{"formula": "α-cristobalite SiO2(101) surface with 4.9 single silanol groups per nm²", "case": "N atom (in C6H18HfMgN3O; bonded to 2 C and Hf; one of 2 alike) of the adsorbed product of the step Mg-O-H* + Hf(NMe2)4 → Mg-O-Hf(NMe2)3* + HNMe2 (earlier: MgCp2 binds at O-H and loses Cp as CpH, then H2O replaces the grafted group's Cp with OH, releasing CpH), surface coverage 0.61 nm⁻²", "xc": "r2SCAN ΔSCF on r2SCAN+rVV10 geometries", "remark": "its lab check passed, but had no case like this; the product may have lower forms", "nitrogen 1s ionisation energy referred to the adsorbate-free surface's vacuum level after calibration against a single measured line [eV]": 403.51}
{"formula": "Si3N4(0001) (β phase, NH2: 6.0 nm⁻², NH: 6.0 nm⁻²)", "case": "surface N atom (bonded to H and Si, and to Ti of the adsorbate; donating an H bond to N; 0.1 Å above the adsorbate-free surface's top heavy atom) beside the adsorbed product of the step N-H* + Ti(OiPr)4 → N-Ti(OiPr)3* + iPrOH, surface coverage 0.67 nm⁻²", "xc": "r2SCAN ΔSCF on r2SCAN+rVV10 geometries", "remark": "its lab check passed, but had no case like this; the product may have lower forms", "nitrogen 1s ionisation energy referred to the adsorbate-free surface's vacuum level after calibration against a single measured line [eV]": 400.79, "N 1s CLS relative to the substrate component [eV]": 0.37, "initial-state term of ΔE_B(N 1s) relative to the substrate line [eV]": 0.46, "final-state contribution to the N 1s core-level shift relative to the substrate peak [eV]": -0.09}
{"formula": "clean AlN(10-10)", "case": "surface N atom (bonded to 3 Al, and to Si of the adsorbate; 0.2 Å above the adsorbate-free surface's top heavy atom) beside the adsorbed product of the step SiMe3(NMe2) → SiMe3* + NMe2*, surface coverage 1.08 nm⁻²", "xc": "r2SCAN ΔSCF on r2SCAN+rVV10 geometries", "remark": "its lab check passed, but had no case like this; the product may have lower forms", "nitrogen 1s ionisation energy referred to the adsorbate-free surface's vacuum level after calibration against a single measured line [eV]": 401.90, "N 1s CLS relative to the substrate component [eV]": 0.79, "initial-state term of ΔE_B(N 1s) relative to the substrate line [eV]": 0.64, "final-state contribution to the N 1s core-level shift relative to the substrate peak [eV]": 0.15}